DFT results

We ran HSE06 ΔSCF on r2SCAN+rVV10 geometries on a surface Zr atom (bonded to 6 O, and to F of the adsorbate; 1.3 Å below the adsorbate-free surface's top heavy atom; one of 2 alike) beside reacted SiF4 (split into F3Si (on O and Zr) and F (on Zr)) on clean monoclinic ZrO$_{2}$(-111) slab (coverage 0.75 per nm²) (remark: its lab check passed, but had no case like this; other products may be lower; less sure for a transition metal in a compound) and found that its ΔE$_{B}$(Zr 3d5/2) relative to the substrate line is 0.14 eV.

We ran HSE06 ΔSCF on r2SCAN+rVV10 geometries on a Zr atom (in Cl3Zr; bonded to 3 Cl, and to 2 O of the surface) of the adsorbed product of the step O-SiMe3* + ZrCl4 → O-ZrCl3* + SiMe3Cl (earlier: SiMe3(NMe2) binds at O-H and loses NMe2 as HNMe2) on α-cristobalite SiO$_{2}$ (101) with silanol number α$_{OH}$ = 4.9 nm⁻² (single silanols) (coverage 0.61 per nm²) (remark: not checked against measurements; the product may have lower forms; less sure for a transition metal in a compound) and found that its Zr 3d5/2 chemical shift referenced to the zirconium atom bonded to 4 Cl in the free ZrCl$_{4}$ molecule is -0.85 eV.